Simulation summary

1. Ag3 Sc2 [#139], under 7.5 GPa: HSE06 hybrid DFT cell volume per atom 18.1 Å³/atom
2. Co1 Ir3 Pt8 [#12]: HISS (remark: doubtful) enthalpy of mixing ΔH_mix from the Immm end members IrPt2 and CoPt2 -90.38 meV/atom
3. Au1 P1 S1 Se1 [#1]: r2SCAN+D3(BJ) ΔHf -0.13 eV/atom
4. Ga3 In3 N1 P1 Sb4 [#25]: PET-OMat-S (machine-learned potential) (remark: doubtful: the cell and its end members may not have kept one structure) enthalpy of mixing ΔH_mix from the Pmm2 end members In6NPSb4 and Ga6NPSb4 28.51 meV/atom
5. Au4Zr2Se3S3 [Cm]: DFT (PBEsol) cell volume per atom 24.3 Å³/atom
6. Zn3NCl2I [Pm]: vdW-DF3-opt2 calculated direct gap Eg,dir 1.245 eV
7. Hf2TaSe3Te3 [P3m1]: rVV10 (remark: without LO-TO splitting) top zone-centre optical mode 213 cm⁻¹
8. Br3 Ca1 P1 Zn2 [#6]: WC ΔHf -1.04 eV/atom
9. C1 Ge3 Si6 Sn2 [#5], biaxially strained by +0.8% in the (001) plane: HISS cell volume per atom 20.5 Å³/atom
10. Sn5S4Te [C2/m]: HSE06 hybrid DFT cell volume per atom 26.1 Å³/atom
11. Ca1 O3 Sn1 [#161]: HSE06+BSE refractive index n at 589 nm with electron-hole interaction 2.048
12. Al5 As1 P4 [#160]: DFT (PBEsol) directionally averaged hole effective mass (harmonic mean) 0.363 m₀, VRH shear modulus G 44.43 GPa, Young's modulus E in the Hill approximation 113.3 GPa, stiffness matrix element C11 151.8 GPa, stiffness matrix element C12 54.53 GPa